Computed values

Formula & System & Theory & Remark & Result \\
\hline
amorphous HfO2 with 6.7 OH/nm² & reaction O-H* + HfCp(NMe2)3 → O-Hf(C5H5)(NMe2)2* + HNMe2 (HfCp(NMe2)3 = (cyclopentadienyl)tris(dimethylamido)hafnium) at a full inhibitor layer of iodoethane (bound by EtI → C2H5* + I*; 1.7 per nm²), less one molecule per cell,, surface cell area 1.19 nm², p = 10 Pa & transition-state theory on ωB97M-V//r2SCAN+rVV10 & not checked against measurements; one patch of a glass that a learned potential made; with estimated vibrations & base-10 logarithm of the per-site net rate in s⁻¹ at 150 °C, assuming no competing reactions 4.1; base-10 logarithm of the per-site net rate in s⁻¹ at 250 °C, assuming no competing reactions 4.0; base-10 logarithm of the per-site net rate in s⁻¹ at 350 °C, assuming no competing reactions 3.4 \\
surface reaction Al(CH3CH(CH2)CH3)2(ads) + Ta(CH3)3Cl2(ads) → Al(CH3CH(CH2)CH3)2Cl(ads) + Ta(CH3)3Cl(ads) on Al-terminated Al3Ta(110) & - & harmonic transition-state theory on rev-vdW-DF2 & this method missed its lab check on barriers; a pose with a barely broken bond is lower; further bonds break past the saddle & log10(k_rev/s⁻¹) at 300 °C, per site at unit coverages -2.5 \\
the reaction MoBr4* + Al* → MoBr3* + AlBr* on Mo(110) & - & rev-vdW-DF2 & close to its periodic image, so may depend on the cell's size; a reactant or product has no intact minimum; further bonds break past the saddle & length of the breaking Mo-Br bond in the transition state 2.90 Å; bromine-aluminum distance in the activated complex (bond being formed) 2.80 Å; magnitude of the imaginary vibrational wavenumber at the saddle point, slab kept rigid 42 cm-1; net atomic Bader charges summed over the adsorbate in the transition state -1.22 e; zero-point energy correction to the forward activation energy -0.01 eV \\
a-InGaZnO (In:Ga:Zn = 1:1:2) & O atom (bonded to 1 In, 2 Ga and 1 Zn; to 1 In and 2 Ga without the defect; 4.00 Å from the defect) at an O vacancy holding one H (charge -1; as H on metal; the missing O was bonded to 2 Ga and 1 Zn; nearest metals Ga at 1.6 Å, Zn at 2.0 Å, In at 3.0 Å, Zn at 3.2 Å and Zn at 3.4 Å) & HSE06 on r2SCAN geometries & such values missed their lab check; a learned potential made the glass; it may ionize in a larger cell; metals trap two of the electrons, and in HSE06 such forms are almost never as stable as charge +1; includes a lasting rearrangement of the glass; the sign means little, as η is near 1 & ¹⁷O quadrupolar coupling constant C_Q -4.08 MHz \\